{"formula": "the gas-phase dissociation InH2(OH2) → InH(OH2) + H", "xc": "PBE0-D3(BJ)//ωB97X-D3(BJ)", "remark": "not checked against measurements", "bond dissociation energy D_0 [eV]": 1.48}
{"formula": "H⁺-consuming reaction of aqueous [TaOCl(OH)3(H2O)]⁻ with Cl⁻ yielding [TaCl2(OH)4]⁻ + H2O", "xc": "PBE0-D3(BJ)/SMD//B3LYP-D4 with 12 explicit outer waters", "remark": "not checked against measurements, and ωB97M-V/SMD's mean absolute error on binding constants is 1.8 log units", "log K value for the reaction at 25 °C": -2.5}
{"formula": "clean RuAl(110) surface", "case": "O atom (in C2CoNO3; bonded to C, and to Ru of the surface) of reacted Co(CO)3(NO) (split into C2CoNO3 (on Al and Ru) and CO (on Ru)), areal coverage of 1.00 per square nanometer", "xc": "RPBE ΔSCF on r2SCAN+rVV10 geometries", "remark": "its lab check passed, but had no case like this; other products may be lower", "BE(O 1s) relative to the Fermi edge with single-line experimental calibration [eV]": 530.90}
{"formula": "bare Ru(0001)", "case": "reaction [C7H5O]* + Hf(NMe2)4 → NMe2* + [C7H5O]Hf(NMe2)3* (Hf(NMe2)4 = tetrakis(dimethylamido)hafnium) at a full inhibitor layer of benzaldehyde (bound by benzaldehyde → C7H5O* + ½ H2; 2.5 per nm²), 1.57 nm² cell", "xc": "rev-vdW-DF2//r2SCAN+rVV10", "remark": "not checked against measurements; from a constrained structure, not a true saddle", "transition-state energy referenced to the reactants at infinite separation [eV]": 1.68, "Ea from the adsorbed state [eV]": 2.46}
{"formula": "one F atom replacing one O atom in a-InGaZnO4 cooled at a rate of 3 K ps⁻¹", "case": "oxygen position formerly bound to one zinc (1.99 Å) and two indium atoms (2.03, 2.05 Å)", "xc": "DFT-r2SCAN", "remark": "a learned potential made the glass; not checked against measurements; one site in one model", "V_O filling energy per ½F2 (charge 0 vacant, +1 occupied, εF at the CBM, negative if energy is released) [eV]": -4.19, "V_O filling energy per ½F2 (charge +2 vacant, +1 occupied, εF at the CBM, negative if energy is released) [eV]": -4.62}
{"formula": "gaseous InMe3(PH3)", "case": "name: trimethyl(phosphine)indium", "xc": "ωB97M-V without VV10//ωB97X-D3(BJ)", "permanent electric dipole moment [D]": 3.07}
{"formula": "gas-phase reaction MoO2HI → MoO2 + HI", "xc": "transition-state theory on PBE0-D3(BJ)", "remark": "not checked against measurements; the saddle lies below the separated products; the products need a change of spin", "log10 k_uni (s⁻¹) in the high-pressure limit at 200 °C": -16.1, "log10 k_uni (s⁻¹) in the high-pressure limit at 300 °C": -10.3, "log10 k_uni (s⁻¹) in the high-pressure limit at 400 °C": -6.2}
{"formula": "the gas-phase dissociative ionization e⁻ + CHBr → CH⁺ + Br + 2 e⁻", "xc": "ωB97M-V//ωB97X-D3(BJ)", "remark": "a ground state's spin is unsure", "thermochemical threshold at 0 K [eV]": 13.98}
{"formula": "gas-phase dissociative ionization e⁻ + SiMe2(SiH3) → SiMe2⁺ + SiH3 + 2 e⁻", "xc": "r2SCAN-D4//ωB97X-D3(BJ)", "remark": "not checked against measurements", "thermochemical threshold at 0 K [eV]": 9.94}
{"formula": "product complex for the gas-phase protonolysis reaction Ir(CH2CHCH2)(CO)3 + HCOOH → Ir(HCOO)(CO)3 + CH3CHCH2", "case": "singlet spin state", "xc": "ωB97X-D3(BJ)", "ΔS with respect to the free reactants at 298 K and 1 bar [J/(mol K)]": -170.5, "Hirshfeld group charge Q of the atoms originating from the first reactant [e]": 0.28}
{"formula": "ligand-exchange intermediate for MoO2I2(g) + Al(CH3)2Cl(g) → MoO2ClI(g) + Al(CH3)2I(g)", "case": "singlet state, after bond formation but before bond cleavage", "xc": "PW6B95-D3(BJ)//ωB97X-D3(BJ)", "remark": "not checked against measurements", "enthalpy minus the summed enthalpies of the isolated reactants, all at 298 K [kJ/mol]": -42.2}
{"formula": "clean tungsten (110) versus OH-terminated amorphous SiO2 (4.1 OH/nm²)", "case": "initial uptake of methoxo(methyl)bis(methylcyclopentadienyl)hafnium after the inhibitor 3-hexyne (100 Pa; a layer with a one-molecule gap in each cell wherever it stays), precursor pressure of 10 Pa", "xc": "transition-state theory on r2SCAN+rVV10 (no better than guessing on published processes)", "remark": "this method missed its lab check on sticking probabilities; first steps on ideal surfaces, not a film's selectivity; one patch of a glass that a learned potential made; the reference surface relaxed to a lower form; the slab has a lower form; this approach missed its lab check on selectivity; uptake on W(110) is rough", "log10 of the ratio of the uptake rate on W(110) to that on SiO2 at 150 °C": -7.5, "log10 of the ratio of the uptake rate on W(110) to that on SiO2 at 250 °C": -6.9, "log10 of the ratio of the uptake rate on W(110) to that on SiO2 at 350 °C": -5.9}
{"formula": "gas-phase ion-pair formation e⁻ + SiMe3(NCO) → SiMe3⁺ + NCO⁻ + e⁻", "xc": "B2GP-PLYP-D3(BJ)//ωB97X-D3(BJ)", "remark": "not checked against measurements", "thermochemical threshold at 0 K [eV]": 8.03}
{"formula": "amorphous SiO2 film surface with an areal OH density of 4.1/nm²", "case": "full inhibitor layer of butanethiol (bound by BuSH + OH* → C4H9S* + H2O), 3.4 molecules per nm² in a 1.45 nm² surface cell", "xc": "r2SCAN+rVV10", "remark": "one patch of a glass that a learned potential made; the full layer is unfavourable at 200 °C and 100 Pa; the slab has a lower form; this layer may not form", "energy of the highest occupied electronic state of the slab with respect to the vacuum level [eV]": -5.33, "conduction-band edge of the slab with respect to the vacuum level [eV]": -1.08}
{"formula": "electron-capture-induced dissociation of vapor-phase Rh(SiH3) into SiH3 and Rh⁻", "xc": "B2GP-PLYP-D3(BJ)//ωB97X-D3(BJ)", "remark": "not checked against measurements; an atom's spin-orbit lowering may be too small", "thermochemical threshold at 0 K [eV]": 1.86}
{"formula": "Sc-substituted GaN in the layered hexagonal phase, kept flat, with Sc at 41.7% cation-site occupancy", "case": "in-plane lattice fixed to that of wurtzite (0001) at -3% biaxial strain, one Ga28Sc20N48 special quasirandom structure", "xc": "DFT (LDA)", "remark": "not checked against measurements", "energy referenced to the wurtzite film [meV per formula unit]": 455.3}